Calculated properties

Task: estimate the HSE result for V_O defect in the interface region of Al2O3 on Al0.25Ga0.75N(0001) (interface 1: amorphous Al2O3 on the (0001) Ga-terminated face of Al0.25Ga0.75N, site 0.8 Å into the Al2O3, bonded to 2 Al + 1 Ga) (remark: one site in one model; a metastable level; this method missed its lab check).
Answer: +1/0 CTL relative to the Al0.25Ga0.75N VBM 2.32 eV, trap level (+1/0) below EC of Al0.25Ga0.75N 1.40 eV, thermodynamic charge-state transition energy (+1/0) measured from the valence band top of amorphous Al2O3 2.61 eV and (+1/0) charge transition level below the CBM of amorphous Al2O3 2.83 eV

Q: What does HSE06 ΔSCF on r2SCAN geometries give for Se on O's site in InGaZnO4 (P2/m) (Ga and Zn ordered in rows, charge +4, on the O site with 1 Ga at 1.94 Å and 3 In at 2.21 to 2.23 Å, atom: In with 5 O at 2.05 to 2.30 Å, 1 Se at 2.52 Å, 1 Zn at 2.97 Å and 1 Ga at 3.00 Å, 2.5 Å from the defect) (remark: such values missed their lab check, which had only other elements)?
A: The indium 3d core-electron binding energy minus its value at the same site in the defect-free lattice is 1.47 eV and the In 3d core-level binding energy shift relative to the average over In sites in the perfect crystal is 1.44 eV.

Q: What does HSE06-D3(BJ)//r2SCAN+rVV10 give for the etch step (*Si)(*SiF)2SiF + MeOH(g) → (*Si)(*SiF)2Si(OCH3) + HF(g) (MeOH replacing F) on F-Si(110) surface with each top Si atom singly terminated (1.25 nm² supercell) (remark: its k-points omit Γ, so the gap may be too wide)?
A: The position of the slab's lowest empty electronic level after the step and loss of any gaseous product (vacuum level set to zero) is -4.48 eV.

Task: estimate the r2SCAN+rVV10 result for a single Ta adatom on Ir(111) (remark: this method missed its lab check on barriers).
Answer: adatom migration barrier for hopping in the most favorable direction 0.580 eV

Q: What does RPBE give for diffusion of As along the fcc Cu Σ5 (310)[001] symmetric tilt GB (remark: the same calculation in r2SCAN missed its lab check)?
A: The solute segregation energy from the preferred site in bulk copper (negative for binding) is -0.52 eV.

Task: estimate the rev-vdW-DF2 result for SiH adsorbed on F-precovered Mo(110) with 10.7 F atoms per nm² (1.12 nm² surface supercell) (remark: the layer rearranges into a higher form than its reference, and a lower one may exist; the layer has a lower arrangement that the search missed).
Answer: total net Bader charge summed over the adsorbate atoms -0.21 e, adsorption-induced work function shift Δφ 0.28 eV and highest harmonic wavenumber of the adsorbate 2114 cm-1

Task: estimate the RPBE-D3//r2SCAN+rVV10 result for N2O adsorbed on amorphous Al2O3 with 7.2 F per nm² (coverage 0.90 per nm², intact) (remark: not checked against measurements; one small patch, and a learned potential made the glass; the surface is metastable, as it has a lower form).
Answer: adsorption energy E_ads (negative = exothermic) -0.38 eV

Task: estimate the r2SCAN on r2SCAN+rVV10 geometries result for a free-standing (111) film of 5 cation layers cut from polar orthorhombic (Pca21) HfO2 (polar axis c, with 1 × (3 O replaced by 2 N) on each face per 45 Å² cell) (remark: not checked against measurements).
Answer: parent-crystal ΔE vs. bulk monoclinic (P21/c) 61.7 meV per cation and vacuum-level shift on going from the negatively to the positively polarised face -0.76 eV

Q: What does PBEsol on r2SCAN+rVV10 geometries give for a vacuum-separated Hf0.5Zr0.5O2 (-111) slab containing 5 cation layers and constructed from the monoclinic structure (space group P21/c) (Hf/Zr alternating plane by plane, after adsorption of 3 HCl per side per 44 Å² cell) (remark: not checked against measurements)?
A: The surface energy σ (mean of both faces, relative to the crystal and free HCl at 0 K) is -0.31 J m⁻², the excess energy over the bulk monoclinic (P21/c) polymorph and free HCl molecules at 0 K is -86.2 meV per cation and the ΔE per adsorbed HCl with respect to the clean film (negative when adsorption is favored) is -1.318 eV.

Q: What does TASK on r2SCAN geometries give for the 3C polytype of SiC (F-43m) with aluminum substituting for 3.12% of the carbon at a dopant density of 1.5×10²¹ cm⁻³ (neutral dopants in a periodic supercell, undoped r2SCAN lattice parameters, without SOC) (remark: not checked against measurements; the valence band edge is ill-defined)?
A: The calculated mean energy of the second-lowest minority-spin impurity band in the gap (above the valence band edge) is 1.43 eV, the calculated bottom of the second-lowest minority-spin impurity band in the gap (above the valence band edge) is 1.32 eV, the calculated top of the second-lowest minority-spin impurity band in the gap (above the valence band edge) is 1.61 eV, the filling of the second-lowest minority-spin impurity band in the gap is 52 %, the share on Al of the second-lowest minority-spin impurity band in the gap is 20 % and the weight of the second-lowest minority-spin in-gap impurity band on the atoms neighboring Al is 30 %.

Q: What does ωB97M-V//ωB97X-D3(BJ) give for dissociative electron capture by gaseous IrHF to give IrF + H⁻ (remark: not checked against measurements; includes a large, rough spin-orbit shift; a ground state's spin is unsure)?
A: The thermochemical onset at 0 K is 2.08 eV.

Q: What does transition-state theory with Eckart tunneling on ωB97M-V//ωB97X-D3(BJ) give for the gas-phase oxidative addition Ir(C2H4)(acac) + H2O → IrH(C2H4)(acac)(OH) (acac: acetylacetonate) (remark: this method missed its lab check on rates; overstated, as the saddle lies below the reactants; may be far slower at low pressure)?
A: The log10 rate constant (cm3 molecule-1 s-1, 100 °C, high-P limit) is -9.4, the log10 rate constant (cm3 molecule-1 s-1, 200 °C, high-P limit) is -9.9, the log10 rate constant (cm3 molecule-1 s-1, 300 °C, high-P limit) is -10.4 and the log10 rate constant (cm3 molecule-1 s-1, 400 °C, high-P limit) is -10.8.

Q: What does ωB97M-V/SMD//B3LYP-D4 give for aqueous-phase silicon–nitrogen bond hydrolysis assisted by H3PO4 in silicon nitride modeled as the SiF3-NH2 cluster (3 additional explicit water molecules, 1 M etchant, associative mechanism) (remark: this method missed its lab check; the change with temperature is unreliable; ωB97M-V's Si-N barriers are far below those from measured etch rates)?
A: The Gibbs energy of activation at 80 °C taken as the largest increase from the reactants or any preceding minimum on or off the reaction path is 65.3 kJ mol⁻¹, the per-bond log10 TST rate (rate in s⁻¹) for 1 M etchant at T = 80 °C is 3.2, the Gibbs energy of activation at 160 °C taken as the largest increase from the reactants or any preceding minimum on or off the reaction path is 64.1 kJ mol⁻¹ and the per-bond log10 TST rate (rate in s⁻¹) for 1 M etchant at T = 160 °C is 5.2.

Q: What does ωB97M-V/SMD//B3LYP-D4 give for the aqueous cleavage of the Si-Si bond of Si(OH)3-SiH2CH3 (a cluster model of carbon-doped silicon) by OH⁻ (3 additional explicit water molecules, 1 M etchant, associative mechanism) (remark: this method missed its lab check; B3LYP-D4 and ωB97M-V disagree, so the saddle may be misplaced)?
A: The Δ‡G at 25 °C (greatest increase from the reactants or any preceding local minimum) is 47.2 kJ mol⁻¹, the per-bond log10 TST rate (rate in s⁻¹) for 1 M etchant at T = 25 °C is 4.5 and the log_10 of the second-order transition-state theory rate constant per bond in M⁻¹ s⁻¹ (25 °C, dilute limit) is 6.1.

Q: What does scalar-relativistic LDA give for the Ag–Te pair (neutral atoms, isolated) (lowest state found, E(AB) − E(A) − E(B)) (remark: not checked against measurements)?
A: The E_int at R = 0.8 Å is 675.4 eV, the E_int at R = 0.9 Å is 427.7 eV, the E_int at R = 1 Å is 273.4 eV, the E_int at R = 1.1 Å is 173.6 eV, the E_int at R = 1.2 Å is 109.9 eV and the E_int at R = 1.3 Å is 69.70 eV.

Q: What does r2SCAN on r2SCAN+rVV10 geometries give for a Si atom (in SiH3; bonded to 3 H, and to N of the surface) of the adsorbed product of the step N-H* + Si2H6 → N-SiH3* + SiH4 on β-Si3N4 (0001) facet functionalized with NH2 at 6.0/nm² and NH at 6.0/nm² (areal coverage of 0.67 per square nanometer) (remark: the product may have lower forms)?
A: The ground-state partial charge on Si from Bader analysis is 2.75 e, the final-state Bader charge of Si, including the core-hole charge is 2.10 e and the adsorbate Bader electron gain in the core-hole state (overstates charge transfer) is 0.37.